Simulation summary

Compound  System  Theory  Remark  BE(O 1s) relative to E_vac of the surface prior to adsorption (single-line experimental calibration) [eV]  O 1s chemical shift referenced to the substrate's own O 1s line [eV]  O 1s XPS shift due to initial-state effects, measured from the substrate's own peak [eV]  Relaxation contribution to the O 1s chemical shift with respect to the substrate peak [eV]
aminated monoclinic HfO2(001), with 3.8 bridging NH2 and 3.8 bridging OH per nm²  surface O atom (bonded to H and 2 Hf; donating an H bond to O; 0.4 Å below the adsorbate-free surface's top heavy atom) beside reacted hexafluorobutadiene (split into C4F5 (on O) and F (on Hf)), coverage 0.95 per nm²  r²SCAN ΔSCF on r²SCAN+rVV10 geometries  its lab check passed, but had no case like this; the surface is metastable, as it has a lower form; other products may be lower  536.00  1.29  0.44  0.85